Computed values

[r²SCAN+rVV10] monoclinic Sc3AsSe6 (C2/m): net spin moment = 0.00 μB per atom
[DFT-r2SCAN] monoclinic MgHfMn2 (Cm): net spin moment = 0.00 μB per atom